FeB2 [Pnma] by r²SCAN, of the electrons alone, at long wavelengths -> birefringence 0.652, refractive index 5.511
RbBa2Ta3O10 [P4/mmm] by r²SCANh, of the electrons alone, at long wavelengths -> birefringence 0.108, refractive index 1.951
GaP3O9 [Cc] by r²SCAN, of the electrons alone, at long wavelengths -> birefringence 0.016, refractive index 1.617
In2TeO6 [P321] by r²SCAN, of the electrons alone, at long wavelengths -> birefringence 0.050, refractive index 2.003